monoclinic (NH$_{4}$)$_{2}$Cu(PO$_{3}$F)$_{2}$·2H$_{2}$O (C2/m) was studied in r2SCAN+U+rVV10, where its minimum H–O interatomic distance equals 0.98 Å, its minimum N–H interatomic distance equals 1.02 Å, its minimum P–O interatomic distance equals 1.51 Å, its minimum P–F interatomic distance equals 1.59 Å and its minimum Cu–O interatomic distance equals 1.98 Å.
Within HSE06, monoclinic RuPb$_{2}$Cl$_{8}$ (C2/m) is found to have a calculated energy band gap of 1.8 eV.
SrAgBrCl2 (P21/m) was studied in HSE06, where its calculated energy band gap equals 4.2 eV.
Within r2SCAN+rVV10 shifted to the HSE06 gap, NaPb2LaBr8 (P2/m) is found to have a n(589 nm) at 37° from c of 2.06, a real part of the refractive index at 589 nm with the electric field 37° off the a axis of 2.08 and a refractive index along the b axis at 589 nm of 2.10.
Within r2SCAN+rVV10, the 193Ir Mössbauer parameters of trigonal IrPd$_{2}$Te$_{6}$ (P$\bar{3}$1m) is found to have an Ir IS vs. Ir metal of -0.64 mm/s.
Within r2SCAN, orthorhombic Zn$_{2}$Cu$_{2}$Ca$_{3}$Si$_{4}$ (Immm) is found to have a volume per atom of 19 Å^3/atom.
La2YPt3Ge4 (P-4m2) was studied in r2SCAN, where its mean ε2 over 800–2500 nm (interband only, no Drude term) equals 29.
Within r2SCAN, Ca2Ni3Ga2 (C2/m) is found to have a reflectivity for light of wavelength 450 nm of 44 %, a reflectivity for light of wavelength 550 nm of 50 %, a reflectivity for light of wavelength 633 nm of 57 % and a reflectivity for light of wavelength 650 nm of 57 %.
Within r2SCAN, Ba2CuZn3Ga4 (P-4m2) is found to have a partial DOS of Ba 5d states at E$_{F}$ per eV and Ba atom of 0.70, a partial DOS of Cu 3d states at E$_{F}$ per eV and Cu atom of 0.15, a partial DOS of Zn 3d states at E$_{F}$ per eV and Zn atom of 0.014, a partial DOS of Ga 4s states at E$_{F}$ per eV and Ga atom of 0.048 and a partial DOS of Ga 4p states at E$_{F}$ per eV and Ga atom of 0.65.
TlAgIn2Cl8 (R-3, no. 148) was studied in HSE06, where its calculated lowest direct bandgap equals 4.03 eV, its calculated band gap including spin-orbit coupling equals 4.01 eV and its calculated min. direct gap (incl. SOC) equals 4.01 eV.
NaSrBeF5 (C2/c) was studied in r2SCAN, where its m$_{e}$* at 5° from the ab-plane normal equals 0.55 m_0, its effective electron mass at 5° to the a direction equals 0.58 m_0 and its electron effective mass along the b axis equals 0.62 m_0.
Within r2SCAN, rhombohedral Ga$_{2}$InAu (R3m) is found to have an unscreened free-electron (Drude) plasma energy of 7.95 eV, a minimum unscreened plasma energy over polarizations of 7.73 eV, an energy of the lowest-lying plasmon of 12.34 eV, a Q$_{LSP}$ (−ε′/ε″) at 633 nm of 1.4, a solar absorptance of an opaque sample of 19 % and a visible light transmission (VLT) through a 10 nm film of 18 %.
Within r2SCAN, monoclinic Sc$_{3}$LaS$_{6}$ (P2$_{1}$/m) is found to have a density-of-states mass of conduction electrons of 0.90 m_0, an effective DOS N$_{c}$ (T = 300 K) of 2.1e+19 cm⁻³, an E$_{CB2}$ − E$_{CB1}$ of 0.54 eV, an effective mass of holes of 0.61 m_0, a hole DOS mass m$_{dh}$ of 0.72 m_0 and a valence band effective density of states N$_{v}$ at 300 K of 1.5e+19 cm⁻³.
6H-perovskite Ir$_{2}$Ba$_{3}$NaO$_{9}$ was studied in r2SCAN, where its shear modulus μ equals 33.2 GPa, its Young's modulus equals 88.8 GPa, its transverse contraction ratio equals 0.34, its crystal density equals 7.37 g/cm^3, its B equals 90.9 GPa and its A^U equals 1.1.
monoclinic V$_{2}$GdK$_{3}$O$_{8}$ (P2$_{1}$/m) was studied in r2SCAN, where its valence band effective density of states N$_{v}$ at 300 K equals 8e+20 cm⁻³, its energy separation to the next valence band of the same spin equals 0.00 eV and its magnitude of the VBM offset between spin channels equals 0.02 eV.
Within r2SCAN, orthorhombic MnGeO (Pmn2$_{1}$) is found to have an average Bader volume per Mn atom of 10.8 Å3, an average Bader volume per Ge atom of 18.5 Å3 and an average Bader volume per O atom of 12.2 Å3.
Within r2SCAN+rVV10, triclinic C$_{12}$H$_{12}$F$_{5}$NO$_{4}$Ti (P$\bar{1}$) is found to have a formation enthalpy of -0.7 eV/atom.
Ta2W3Mo2 (C2/m) was studied in r2SCAN, where its unscreened free-electron (Drude) plasma energy equals 6.71 eV, its minimum unscreened plasma energy over polarizations equals 6.65 eV, its energy of the lowest-lying plasmon equals 10.50 eV, its Q$_{LSP}$ (−ε′/ε″) at 633 nm equals 0.06, its solar absorptance of an opaque sample equals 36 % and its visible light transmission (VLT) through a 10 nm film equals 19 %.
tetragonal SnPdNiLaAs (P4/nmm) was studied in r2SCAN, where its Re(ε) at 633 nm equals -3.2 and its imaginary dielectric function ε$_{2}$(633 nm) equals 15.
Within r2SCAN, monoclinic Ca$_{3}$K$_{2}$Si$_{3}$O$_{10}$ (C2/c) is found to have a volume per atom of 13 Å^3/atom.
orthorhombic Au$_{4}$AgCu (Cmmm) was studied in r2SCAN, where its reflectivity for light of wavelength 450 nm equals 54 %, its reflectivity for light of wavelength 550 nm equals 65 %, its reflectivity for light of wavelength 633 nm equals 78 % and its reflectivity for light of wavelength 650 nm equals 81 %.
monoclinic BeNa$_{2}$GeO$_{4}$ (P2$_{1}$/c) was studied in r2SCAN + SOC, where its SOC-corrected r2SCAN band gap equals 4.61 eV.
Pt6B (Fddd) was studied in r2SCAN, where its abs. cross section per particle volume (small sphere in water, 400–700 nm) equals 19 μm²/μm³ and its abs. cross section per particle volume (small sphere in water, 700–1350 nm) equals 3.2 μm²/μm³.
tetragonal Os$_{2}$ErSi$_{2}$ (I4/mmm) was studied in r2SCAN, where its partial DOS of Er 5d states at E$_{F}$ per eV and Er atom equals 0.57, its partial DOS of Os 5d states at E$_{F}$ per eV and Os atom equals 0.70 and its partial DOS of Si 3p states at E$_{F}$ per eV and Si atom equals 0.14.